Simulation summary

At the RPBE ΔSCF on r2SCAN+rVV10 geometries level, a surface W atom (bonded to 10 W, and to Si of the adsorbate; level with the adsorbate-free surface's top heavy atom) beside reacted SiH2 (split into Si (on W) and 2 × H (on W)) on bare W(110) slab (surface concentration Γ = 0.88 nm⁻²) (remark: its lab check passed, but had no case like this; other products may be lower) shows an EB(W 4f7/2) (EF = 0, calibrated to one experimental line) of 31.05 eV and a W 4f7/2 relative binding energy (substrate line set to zero) of -0.34 eV.